Simulation summary

Within PBEsol, Ni2SnBi (space group #164) (2/2 SL) is found to have a formation energy of -0.2 eV/atom.

Within PBE, Hg4Se2TeS (space group P3m1) (1 + 1 superlattice) is found to have a formation energy of -0.1 eV/atom.

Within optB86b-vdW, VSe2 (space group #164) (remark: not the ground state; doubtful: it includes the strain energy of another functional's geometry) is found to have a formation energy of -0.7 eV/atom.

Within SCAN, CoNiB2 (space group #38) (remark: doubtful: it includes the strain energy of another functional's geometry) is found to have a formation energy of -0.3 eV/atom.

LiScSeS (space group #156) (2/2 SL) was studied in PBEsol, where its formation energy equals -1.5 eV/atom.

A sheet of VAsBr was studied in MACE-MPA-0 (machine-learned potential) (remark: doubtful: it includes the strain energy of another functional's geometry), where its formation energy equals -0.4 eV/atom.

Within PBEsol, YNiCo (space group #74) is found to have a formation energy of -0.3 eV/atom.

Within PBEsol, Ta2W2GeSi7 (space group #6) (2/2 SL) is found to have a formation energy of -0.4 eV/atom.

TaNbCN (space group P3m1) (2 + 2 superlattice) was studied in r2SCAN (remark: doubtful: it includes the strain energy of another functional's geometry), where its formation energy equals -1.0 eV/atom.

Within PBEsol, Pb2Sn2S2TeSe (space group Pm) (3 + 3 superlattice) is found to have a formation energy of -0.4 eV/atom.

Within PBEsol, TiSiS4 (space group #65) is found to have a formation energy of -0.8 eV/atom.

Within PBEsol, HgZnSSe (space group #160) is found to have a formation energy of -0.4 eV/atom.